Calculated properties

Y2Pt4Ge3Si (space group P-4m2), neutral Si-on-Pt antisite (site 2 of 3), 30-atom cell by GGA-PBEsol → DOS within ~0.4 eV of E_F 0.381 states/eV per atom